Simulation summary

compound, space group, theory, net magnetic moment μ [μB/atom]
MnCo₂Zn₃, No. 65, BEEF-vdW, 0.90